{"compound": "CsLaRh4As4", "space_group": "P4mm", "method": "r2SCAN+rVV10", "remark": "the magnetic order is undecided", "maximum local magnetic moment [μ_B]": 0.29, "μ_0M_s [T]": 0.03, "spin polarization ratio at the Fermi energy (absolute value) [%]": 11, "energetic preference for ferromagnetism over the lowest-lying alternative ordering [meV per magnetic atom]": -0.1}
{"compound": "Y2Ru2Rh3B4", "space_group": "Fmmm", "method": "r²SCAN", "computed bandgap [eV]": 0.00}
{"compound": "CaPdBi", "space_group": "F-43m", "system": "(100) surface", "method": "r2SCAN+rVV10", "work function [eV]": 3.96}
{"compound": "ZrVSb", "space_group": "P4/nmm", "method": "r2SCAN+rVV10", "cell volume per atom [Å3/atom]": 19.2}
{"compound": "NaThHf2Pd5", "space_group": "P4/nmm", "method": "r2SCAN+rVV10", "E_form [eV per atom]": -0.63}
{"compound": "ZrN deposited on a bilayer of 1.8-nm-thick HfO2 atop 0.82-nm-thick SiO2, with 1 Al and 1 Y incorporated in the capping plane", "method": "LDA", "threshold voltage (Vt) [V]": -0.668, "sheet carrier concentration in the channel [10¹²/cm²]": 20.7, "effective metal work function [eV]": 3.54, "work of separation W_sep [J m⁻²]": 5.51}
{"compound": "SrMo2N3", "space_group": "C2/m", "system": "(001) surface plane", "method": "r2SCAN+rVV10", "work function [eV]": 1.67}
{"compound": "copper alloyed with 0.185% zirconium and having 75 nm grains with Σ5(310) boundaries", "method": "PBE activation and segregation energies in a Korhonen-type stress, solute and void model", "log10 lifetime (h)": 6.36}
{"compound": "LuAuSn", "space_group": "F-43m", "method": "r2SCAN+rVV10", "volumetric mass density [g/cm^3]": 11.48, "E_hull (compound itself excluded from the hull) [meV/atom]": -151, "cohesive energy (E_coh) [eV per atom]": 4.85}
{"compound": "Ta-doped WS2 (10^19.8 cm⁻³) grown at 1100 °C with an anion share of 0.3", "method": "r2SCAN", "remark": "in holes, at the solubility limit", "common logarithm of the doping limit per cubic centimetre": 20.82}
{"compound": "Sr2AlNbO6", "space_group": "R-3m", "system": "neutral O vacancy", "method": "r²SCAN", "vacancy-induced change in total magnetic moment [μ_B]": 0.00}
{"compound": "Li3InO3", "space_group": "R-3", "method": "r²SCAN", "volumetric mass density [g/cm^3]": 4.34, "E_hull (compound itself excluded from the hull) [meV/atom]": 17, "cohesive energy (E_coh) [eV per atom]": 4.18, "experiment": "Li3InO3 (P-3c1): density 4.4 g/cm³ (single crystal, X-ray density, X-ray diffraction)"}